[r2SCAN] intermetallic LiNiSn (Cmcm): E_form = -0.3 eV/atom